Calculated properties

- α-thorium chloride: OFR2 calculated band gap 3.81 eV
- Ba₂Sb₂Sn (#12): r2SCAN meta-GGA density of states within about 0.4 eV of the Fermi level 0.377 states/eV per atom
- Al₂AsGaSb₂ (#8): N12 bulk modulus 59 GPa
- beta-Y2Si2O7 (C2/m), Sc substituting for Y, 25% Sc: HSEsol calculated widest gap near the Fermi level 6.636 eV, calculated gap between filled and empty levels 6.636 eV
- BaCaSi (Pnma): HSE06 hybrid DFT calculated smallest direct gap 0.671 eV
- Mo₅W₄ (#139), Cr-on-W substitution, 1/12 substitution: r2SCAN meta-GGA lattice constant a 9.447 Å, lattice constant c 3.147 Å, mean distance from the doped site to its 8 nearest neighbours 2.701 Å, change in volume per atom -0.930 %
- AuBaInZn (#160), Hg-on-In substitution, 1/8 substitution: r2SCAN meta-GGA density of states within about 0.4 eV of the Fermi level 0.610 states/eV per atom
- InNiPdY(110) (#216), 9.3 Å slab: r2SCAN+rVV10 work function 3.47 eV
- Cu3SbSe4 (Pmn21), P substituting for Se (site 1 of 3), 1 in 16: DFT-LDA (remark: doubtful: it includes the strain energy of another functional's geometry) substitution energy 0.48 eV
- AlGa₂In₂P₄Sb (#6): MS0 (remark: doubtful: it includes the strain energy of another functional's geometry) energy of mixing from In4AlP4Sb and Ga4AlP4Sb in the R3m structure 15.74 meV/atom
- ThSb (Pm-3m), (110) surface, 16.2 Å film: DFT-LDA (remark: doubtful: it includes the strain energy of another functional's geometry) surface energy 0.98 J/m²
- NbNi2 (P63/mmc), (10-10) surface, 4.1 Å film: r2SCAN meta-GGA density of states within about 0.2 eV of the Fermi level 1.402 states/eV per atom